First-principles data

The (10-10) surface of Ti [P6/mmm] (9.0 Å film) was studied in RPBE, where its work function equals 3.46 eV. Experimentally, Ti (P63/mmc) has a work function of 4.1 eV (photoelectric). The (0 0 1) surface of rocksalt LaP [Fm-3m] (15.1 Å thick) was studied in PBE, where its work function equals 3.72 eV. Within RPBE, the (0 0 1) surface of B31 NiSi (8.5 Å thick) is found to have a work function of 4.28 eV. Measurements on NiSi (Pnma) find a work function of 4.82 eV. Within PBEsol+D3(BJ), the (3 1 1) surface of face-centered cubic Mg (8.1 Å thick) is found to have a work function of 3.67 eV. As measured, Mg (phase not stated) has a work function of 3.66 eV (polycrystal, not well substantiated, photoelectric). Within PBEsol, the (1 1 0) surface of tetragonal Nb2VCN2 [I4/mmm] (8.6 Å thick) is found to have a work function of 3.51 eV. The (0 1 0) surface of monoclinic PtNiGe2 [P21/m] (7.3 Å thick) was studied in PBE, where its work function equals 4.63 eV. The (0 0 1) surface of MnP-type VAs (6.3 Å thick) was studied in PBE, where its work function equals 4.70 eV. The (110) surface of CsCl-type LiAg [Pm-3m] (17.6 Å film) was studied in PBE, where its work function equals 3.42 eV. Within LDA, the (11-20) surface of hexagonal RhGe [P63mc] (3.7 Å thick) is found to have a work function of 5.10 eV. The (001) surface of HfZr2N3 [I4/mmm] (6.9 Å film) was studied in rev-vdW-DF2, where its work function equals 2.47 eV. Within vdW-DF2, a (001) thin film of TiC (about 11 Å thick, with vanadium in place of the outermost titanium) is found to have a work function of 4.31 eV. The (010) surface of WGeSi [Fmm2] (14.0 Å film) was studied in PBE, where its work function equals 4.38 eV. The (1 1 1) surface of cubic NiCu2 [Fm-3m] (12.7 Å thick) was studied in WC, where its work function equals 5.10 eV. The (010) surface of MgAgN [Pnma] (5.4 Å film) was studied in PBEsol, where its work function equals 4.40 eV. The (1 0 0) surface of orthorhombic PdNiGe2 [Pmn21] (3.5 Å thick) was studied in PBE, where its work function equals 4.78 eV. Within PBEsol, the (11-20) surface of hexagonal YAuZn4 [P6/mmm] (6.6 Å thick) is found to have a work function of 3.45 eV.